Computed values

[HSE06+SOC] In0.25Ga0.75As/AlP on GaAs0.55P0.45(110): conduction band lineup (second layer measured from the first layer) = -0.138 eV, valence band lineup (first layer measured from the second layer) = 1.29 eV, computed Eg(first layer) = 1.00 eV, computed Eg(second layer) = 2.15 eV
[HSE06+SOC] Ga₀.₃₁₂₅Al₀.₆₈₇₅N/AlN on Al₀.₅Ga₀.₅N(10−10): conduction band lineup (second layer measured from the first layer) = 0.465 eV, computed Eg(first layer) = 4.64 eV, computed Eg(second layer) = 5.47 eV
[HSE06+SOC] Ga₀.₃₇₅Al₀.₆₂₅N/AlN on Al₀.₃₁₂₅Ga₀.₆₈₇₅N(10−10): conduction band lineup (second layer measured from the first layer) = 0.523 eV, computed Eg(first layer) = 4.51 eV, computed Eg(second layer) = 5.32 eV
[a dielectric-dependent hybrid+SOC] NaSbO3/AgTa0.5Nb0.5O3 on LSAT(001) (remark: this method failed a lab check: barrier for electrons): conduction band lineup (second layer measured from the first layer) = 0.612 eV
[HSE06+SOC] Ge₀.₉₆₈₇₅Si₀.₀₃₁₂₅/Ge₀.₃₇₅Si₀.₆₂₅ on Si(110): conduction band lineup (second layer measured from the first layer) = -0.0623 eV, computed Eg(second layer) = 0.795 eV
[HSE06+SOC] GaSb₀.₇₅As₀.₂₅/Al₀.₉₃₇₅In₀.₀₆₂₅As on In₀.₃Ga₀.₇As(001): conduction band lineup (second layer measured from the first layer) = -0.108 eV, valence band lineup (first layer measured from the second layer) = 1.25 eV, computed Eg(first layer) = 0.696 eV, computed Eg(second layer) = 1.83 eV
[HSE06+SOC] Ga₀.₅₆₂₅In₀.₄₃₇₅As/In₀.₆₂₅Ga₀.₃₇₅As₀.₇₅P₀.₂₅ on In₀.₃₇₅Al₀.₆₂₅As(001): conduction band lineup (second layer measured from the first layer) = 0.0313 eV, valence band lineup (first layer measured from the second layer) = 0.0547 eV, computed Eg(first layer) = 0.719 eV, computed Eg(second layer) = 0.805 eV
[HSE06+SOC] Al0.4375Ga0.5625N/Al0.6875Ga0.3125N on AlN(0001): conduction band lineup (second layer measured from the first layer) = 0.346 eV, computed Eg(first layer) = 4.26 eV, computed Eg(second layer) = 4.80 eV
[HSE06+SOC] ZnTe/MgSe on ZnTe(001): conduction band lineup (second layer measured from the first layer) = -0.248 eV, valence band lineup (first layer measured from the second layer) = 1.65 eV, computed Eg(first layer) = 1.99 eV, computed Eg(second layer) = 3.39 eV
[HSE06+SOC] GaAs0.375Sb0.625/In0.25Al0.75As on InP(001): conduction band lineup (second layer measured from the first layer) = 0.251 eV, valence band lineup (first layer measured from the second layer) = 0.854 eV, computed Eg(first layer) = 0.648 eV, computed Eg(second layer) = 1.75 eV
[HSE06+SOC] Al₀.₇₅Ga₀.₂₅As₀.₃₇₅P₀.₆₂₅/MgS on GaAs(110) (remark: this method failed a lab check: barrier for electrons): conduction band lineup (second layer measured from the first layer) = 0.300 eV
[HSE06+SOC] In₀.₁₈₇₅Ga₀.₈₁₂₅As₀.₅₆₂₅P₀.₄₃₇₅/Ga₀.₄₃₇₅Al₀.₅₆₂₅As on GaAs(001): conduction band lineup (second layer measured from the first layer) = 0.276 eV, valence band lineup (first layer measured from the second layer) = 0.158 eV, computed Eg(first layer) = 1.52 eV, computed Eg(second layer) = 1.96 eV
[a dielectric-dependent hybrid+SOC] β-Ga₂O₃/β-Al₀.₅In₀.₂₅Ga₁.₂₅O₃ on β-Al₀.₅In₀.₂₅Ga₁.₂₅O₃(010): conduction band lineup (second layer measured from the first layer) = 0.234 eV, computed Eg(first layer) = 4.99 eV, computed Eg(second layer) = 5.13 eV
[HSE06+SOC] In₀.₃₁₂₅Ga₀.₆₈₇₅As₀.₁₂₅Sb₀.₈₇₅/AlSb₀.₈₇₅As₀.₁₂₅ on GaSb(001): conduction band lineup (second layer measured from the first layer) = 0.680 eV, valence band lineup (first layer measured from the second layer) = 0.495 eV, computed Eg(first layer) = 0.333 eV, computed Eg(second layer) = 1.51 eV
[HSE06+SOC] Ga₀.₆₈₇₅In₀.₃₁₂₅As/GaAs on In₀.₂₅Al₀.₇₅As(001): conduction band lineup (second layer measured from the first layer) = 0.246 eV, valence band lineup (first layer measured from the second layer) = -0.0496 eV, computed Eg(first layer) = 0.801 eV, computed Eg(second layer) = 0.997 eV
[HSE06+SOC] In0.625Ga0.375As/In0.5Al0.4375Ga0.0625As on InP(001): conduction band lineup (second layer measured from the first layer) = 0.501 eV, valence band lineup (first layer measured from the second layer) = 0.266 eV, computed Eg(first layer) = 0.536 eV, computed Eg(second layer) = 1.30 eV
[HSE06+SOC] ZnTe/MgS on CdS₀.₉₆₅Se₀.₀₃₅(001): conduction band lineup (second layer measured from the first layer) = -0.215 eV, valence band lineup (first layer measured from the second layer) = 2.48 eV, computed Eg(first layer) = 2.02 eV, computed Eg(second layer) = 4.29 eV
[HSE06+SOC] In₀.₅Ga₀.₅As₀.₉₃₇₅Sb₀.₀₆₂₅/Al₀.₅₆₂₅Ga₀.₄₃₇₅As₀.₅Sb₀.₅ on InP(001): conduction band lineup (second layer measured from the first layer) = 1.03 eV, valence band lineup (first layer measured from the second layer) = -0.0636 eV, computed Eg(first layer) = 0.562 eV, computed Eg(second layer) = 1.53 eV
[HSE06+SOC] Al₀.₃₇₅In₀.₆₂₅P/ZnTe₀.₇₅Se₀.₂₅ on In₀.₄₃₇₅Ga₀.₅₆₂₅As(110) (remark: this method failed a lab check: barrier for electrons): conduction band lineup (second layer measured from the first layer) = 0.432 eV
[HSE06+SOC] Hg0.625Zn0.375S0.8125Te0.1875/Zn0.0625Cd0.5Mg0.4375S0.625Se0.375 on Zn0.0625Cd0.9375S(001): conduction band lineup (second layer measured from the first layer) = 0.951 eV, valence band lineup (first layer measured from the second layer) = 0.837 eV, computed Eg(first layer) = 0.883 eV, computed Eg(second layer) = 2.67 eV
[a dielectric-dependent hybrid+SOC] KSbO₃/NaSbO₃ on SrTiO₃(001) (remark: this method failed a lab check: barrier for electrons): conduction band lineup (second layer measured from the first layer) = 1.64 eV
[HSE06+SOC] In0.5Ga0.5As0.9375Sb0.0625/Al0.5Ga0.5As0.5625Sb0.4375 on InP(001): conduction band lineup (second layer measured from the first layer) = 0.873 eV, valence band lineup (first layer measured from the second layer) = -0.0668 eV, computed Eg(first layer) = 0.562 eV, computed Eg(second layer) = 1.37 eV
[HSE06+SOC] InAs/Al₀.₆₂₅Ga₀.₃₇₅As₀.₅₆₂₅Sb₀.₄₃₇₅ on InP(001): conduction band lineup (second layer measured from the first layer) = 1.17 eV, valence band lineup (first layer measured from the second layer) = 0.0530 eV, computed Eg(first layer) = 0.319 eV, computed Eg(second layer) = 1.54 eV
[HSE06+SOC] In0.3125Ga0.6875As0.75Sb0.25/Al0.75In0.25As on Al0.75In0.25As(001): conduction band lineup (second layer measured from the first layer) = 0.600 eV, valence band lineup (first layer measured from the second layer) = 0.787 eV, computed Eg(first layer) = 0.542 eV, computed Eg(second layer) = 1.93 eV